{"compound": "Ba1 O6 Sr1 Ti2", "space_group": "Cm", "system": "+2% (001) biaxial strain", "method": "rigid-ion Morse (force field)", "remark": "doubtful", "lowest zone-center optical phonon frequency (negative if imaginary) [1/cm]": 112.7}